| Formula | Symmetry | System | Functional | Remark | Result | experiment |
|---|---|---|---|---|---|---|
| rhombohedral LAO | R$\bar{3}$c | under uniaxial strain of +0.8% in the [0001] direction | DFT-r2SCAN | - | unit-cell parameter a 5.360 Å; lattice constant c 13.21 Å; density 6.481 g/cm3; ⟨d$_{NN}$⟩ 2.029 Å; shortest bond length from O to its first coordination sphere 1.906 Å; maximum first-shell bond length around oxygen 1.906 Å | unstrained LaAlO3 (pseudo-cubic perovskite, R-3c): a = 3.79 Å (single crystal, pseudo-cubic lattice parameter); unstrained LaAlO3 (rhombohedral perovskite, R-3c): density 6.51 g/cm³ |
| TiGe | P2$_{1}$3 | - | DFT-HSE06 | - | computed electronic band gap 0.0 eV | - |
| Zr2AlC | R-3m | - | DFT-PBEsol | - | density of electronic states g(E) within roughly 0.2 eV on either side of the Fermi level 0.365 states/eV per atom; mean magnitude of the group velocity on the Fermi surface 4.417 10⁵ m/s | - |
| Hf$_{3}$Se$_{4}$Te$_{2}$ | C2/m | -4.5% biaxial strain parallel to (100) | HSE06+D3(BJ) | - | density of electronic states g(E) within roughly 0.2 eV on either side of the Fermi level 0.115 states/eV per atom; strain energy 31.98 meV/atom; average of the two in-plane principal stresses (tension taken as positive) -3.850 GPa | - |
| ZrTi2Ru | P4/mmm | - | rev-vdW-DF2 | - | density of electronic states g(E) within roughly 0.2 eV on either side of the Fermi level 0.978 states/eV per atom; mean magnitude of the group velocity on the Fermi surface 3.352 10⁵ m/s | - |
| SnSi3Ge6 | Cm | at 8 GPa | DFT-HSE06 | - | computed electronic band gap 0.8 eV | - |
| ZnRhPt$_{2}$ | Pmm2 | - | rMS-RPBEl | - | density of electronic states g(E) within roughly 0.2 eV on either side of the Fermi level 1.173 states/eV per atom; mean magnitude of the group velocity on the Fermi surface 2.708 10⁵ m/s | - |
| wolframite-type indium vanadate | - | - | DD-r2SCANH | - | computed electronic band gap 3.3 eV | - |
| ZnPb3O4 | Pmm2 | - | DFT-HSE06 | doubtful: it includes the strain energy of another functional's geometry | E$_{form}$ -1.0 eV per atom | - |
| SnPt$_{2}$TiSr | I$\bar{4}$m2 | - | DFT-HSE06 | without LO-TO splitting | maximum zone-center phonon frequency (no LO-TO splitting) 225 cm-1 | - |
| Al$_{2}$NiAuTi$_{2}$ | P$\bar{6}$m2 | - | DFT-PBEsol | - | frequency of the lowest Γ-point optical mode (negative values denote imaginary frequencies) 77.85 cm-1; basal-plane ρ$_{e}$-ph at room temperature 115.4 uOhm cm; 300 K lattice-scattering resistivity along c 22.20 uOhm cm; electron-phonon coupling parameter 0.665; mean free path l$_{e}$ of conduction electrons at room temperature 2.138 nm | - |
| Ta$_{3}$NaRb$_{2}$O$_{9}$ | P$\bar{3}$m1 | in the K$_{2}$NaTa$_{3}$O$_{9}$ lattice | DFT-r2SCAN | - | frequency of the lowest Γ-point optical mode (negative values denote imaginary frequencies) -26.21 cm-1; average electronic part of the relative permittivity 4.959; long-wavelength index of refraction (isotropic average) 2.227; birefringence n$_{∥}$ − n$_{⊥}$ relative to the optic axis -0.003 | - |
| PdNiIn | P4/nmm | - | r2SCAN-L | - | E$_{form}$ -0.2 eV per atom | - |
| HfZrTiS6 | Cm, No. 8 | +1.2% axial strain in the [010] direction | r2SCAN+D3(BJ) | - | frequency of the lowest Γ-point optical mode (negative values denote imaginary frequencies) 33.83 cm-1 | - |
| PtIrScMg | P4mm | - | DFT-PBEsol | - | intrinsic resistivity at 300 K 12 uOhm cm | - |
| Pd$_{2}$B | Pnnm | - | DFT-HSE06 | - | frequency of the lowest Γ-point optical mode (negative values denote imaginary frequencies) 98.99 cm-1 | - |
| Pb$_{5}$Se$_{4}$Te | R$\bar{3}$m | - | HISS | doubtful | harmonic mean of the directional hole effective masses 0.129 m_e | - |
| half-Heusler PdZrGe | F$\bar{4}$3m | - | RPA@r2SCAN | - | E$_{form}$ -0.8 eV per atom | - |
| ErRbTe$_{2}$ | R$\bar{3}$m | - | MACE-MPA-0 (machine-learned potential) | without LO-TO splitting | maximum zone-center phonon frequency (no LO-TO splitting) 128 cm-1 | - |
| germanium(IV) sulfide | I$\bar{4}$2d | under 6 GPa pressure | DFT-PBEsol | - | frequency of the lowest Γ-point optical mode (negative values denote imaginary frequencies) 103.2 cm-1; phonon thermal conductivity κ$_{ph}$ in the plane normal to c at room temperature 3.996 W/(m·K) | - |
| Cu$_{2}$ScLuO$_{2}$Se$_{2}$ | P4mm | - | DFT-r2SCAN | - | frequency of the lowest Γ-point optical mode (negative values denote imaginary frequencies) 41.59 cm-1 | - |
| rhombohedral Al4C3 | R-3m | +5.4% shear strain between [0001] and [11-20] | rVV10 | - | strain energy 11.20 meV/atom; shearing stress (τ) 5.637 GPa | - |
| Cs3Li3P2 | R-3m | - | DFT-HSE06 | - | computed minimum vertical band gap 2.371 eV | - |
| HfIrRhSn | I-4m2 | - | PET-OMAD-S (machine-learned potential) | - | compression modulus 200 GPa | - |